First-principles data

Task: estimate the r²SCAN+rVV10 result for Cu (space group Fm-3m).
Answer: D(E) averaged from about 0.2 eV below to about 0.2 eV above EF 0.284 states/eV per atom and mean Fermi speed 11.48 10⁵ m/s

Q: What does optB88-vdW give for Ir2B3 (space group C2/m)?
A: The D(E) averaged from about 0.2 eV below to about 0.2 eV above EF is 0.311 states/eV per atom.

As measured, CoFe (CuZn type, Pm-3m) has an ordered moment of 3 μB (for Fe, ordered state).
Q: What does WC give for CoFe (space group Cmmm, orthorhombic)?
A: The D(E) averaged from about 0.2 eV below to about 0.2 eV above EF is 0.985 states/eV per atom, the mean Fermi speed is 3.547 10⁵ m/s, the spin polarization P close to the Fermi level is -61.58 % and the largest local magnetic moment (spin contribution) is 2.464 Bohr magnetons.

Q: What does GGA-PBE give for the (100) surface of Pt2GeSi (space group Pmn21) (5.4 Å film)?
A: The D(E) averaged from about 0.2 eV below to about 0.2 eV above EF is 0.439 states/eV per atom.

Task: estimate the GGA-PBE result for a slab cut parallel to the (110) plane of Ni2ZnGa (t ≈ 8 Å, outermost Ga atoms replaced with In).
Answer: D(E) averaged from about 0.2 eV below to about 0.2 eV above EF 0.549 states/eV per atom

Task: estimate the r²SCAN result for the (110) surface of IrCoCdSi (space group P4mm) (6.0 Å film).
Answer: D(E) averaged from about 0.2 eV below to about 0.2 eV above EF 0.528 states/eV per atom, spin polarization P close to the Fermi level -5.76 % and largest local magnetic moment (spin contribution) 1.138 Bohr magnetons

Q: What does r²SCAN give for a slab cut parallel to the (010) plane of TiSi (t ≈ 9 Å, outermost Si atoms replaced with C)?
A: The D(E) averaged from about 0.2 eV below to about 0.2 eV above EF is 0.369 states/eV per atom.

Q: What does LDA give for a sheet of TiSTe (space group P3m1) (2 layers) (remark: doubtful)?
A: The D(E) averaged from about 0.2 eV below to about 0.2 eV above EF is 0.397 states/eV per atom.

Q: What does r²SCAN+D3(BJ) give for CrB-type CaSi (001) (space group Cmcm, orthorhombic) (7.7 Å slab)?
A: The D(E) averaged from about 0.2 eV below to about 0.2 eV above EF is 0.431 states/eV per atom.

Q: What does GGA-PBEsol give for TiMoGe2Si2 (100) (space group C2, monoclinic) (6.3 Å slab)?
A: The D(E) averaged from about 0.2 eV below to about 0.2 eV above EF is 0.697 states/eV per atom.

Task: estimate the GGA-PBEsol result for the (001) surface of Co (space group Fd-3m) (4.3 Å film).
Answer: D(E) averaged from about 0.2 eV below to about 0.2 eV above EF 1.363 states/eV per atom, spin polarization P close to the Fermi level -76.55 % and largest local magnetic moment (spin contribution) 1.854 Bohr magnetons

Task: estimate the LDA result for MgPb (001) (space group Pmma, orthorhombic) (10.7 Å slab).
Answer: D(E) averaged from about 0.2 eV below to about 0.2 eV above EF 0.411 states/eV per atom

Q: What does GGA-PBEsol give for the (001) surface of FeCo3 (space group C2/c) (4.0 Å film)?
A: The D(E) averaged from about 0.2 eV below to about 0.2 eV above EF is 1.307 states/eV per atom, the spin polarization P close to the Fermi level is -77.24 % and the largest local magnetic moment (spin contribution) is 2.684 Bohr magnetons.

Q: What does GGA-PBE give for PdNi2 (11-20) (space group P-3m1, trigonal) (5.3 Å slab)?
A: The D(E) averaged from about 0.2 eV below to about 0.2 eV above EF is 1.859 states/eV per atom, the spin polarization P close to the Fermi level is -83.05 % and the largest local magnetic moment (spin contribution) is 0.889 Bohr magnetons.

Q: What does GGA-PBEsol give for MgAl2 (10-11) (space group P-3m1, trigonal) (10.1 Å slab)?
A: The D(E) averaged from about 0.2 eV below to about 0.2 eV above EF is 0.460 states/eV per atom.

Q: What does GGA-PBEsol give for the (100) surface of monoclinic CoGe (space group C2/m) (5.7 Å film)?
A: The D(E) averaged from about 0.2 eV below to about 0.2 eV above EF is 0.843 states/eV per atom.

Q: What does PBE+D3(BJ) give for HfZrS3Te (space group Cm) (remark: doubtful)?
A: The D(E) averaged from about 0.2 eV below to about 0.2 eV above EF is 0.106 states/eV per atom.

Task: estimate the GGA-PBEsol result for VGeO4 (010) (space group Cmmm, orthorhombic) (6.4 Å slab).
Answer: D(E) averaged from about 0.2 eV below to about 0.2 eV above EF 0.220 states/eV per atom, spin polarization P close to the Fermi level 98.68 % and largest local magnetic moment (spin contribution) 0.985 Bohr magnetons

Q: What does GGA-PBEsol give for LaCuAl3 (space group I4mm)?
A: The D(E) averaged from about 0.2 eV below to about 0.2 eV above EF is 0.281 states/eV per atom.

Task: estimate the GGA-PBEsol result for the (110) surface of beta-LiPb (space group Pm-3m) (12.6 Å film) (remark: doubtful).
Answer: D(E) averaged from about 0.2 eV below to about 0.2 eV above EF 0.291 states/eV per atom

Q: What does LDA give for a slab cut parallel to the (111) plane of NbZn3 (≈9-Å-thick layer)?
A: The D(E) averaged from about 0.2 eV below to about 0.2 eV above EF is 0.702 states/eV per atom.

Q: What does GGA-PBEsol give for HfWO4 (space group Cmmm, orthorhombic)?
A: The D(E) averaged from about 0.2 eV below to about 0.2 eV above EF is 0.704 states/eV per atom, the shear modulus (VRH average) is 80.28 GPa, the Young's modulus (Voigt–Reuss–Hill average) is 217.7 GPa, the Poisson's ratio (Voigt–Reuss–Hill average) is 0.356, the vL (polycrystal) is 6.001 km/s and the polycrystalline shear wave velocity is 2.840 km/s.

Q: What does GGA-PBE give for L12-ordered Fe3Pt (111) (4.3 Å slab)?
A: The D(E) averaged from about 0.2 eV below to about 0.2 eV above EF is 1.216 states/eV per atom, the spin polarization P close to the Fermi level is -61.86 % and the largest local magnetic moment (spin contribution) is 2.894 Bohr magnetons.

Q: What does PBE+D4 give for Li2Zn (space group R3m, rhombohedral)?
A: The D(E) averaged from about 0.2 eV below to about 0.2 eV above EF is 0.385 states/eV per atom and the mean Fermi speed is 8.765 10⁵ m/s.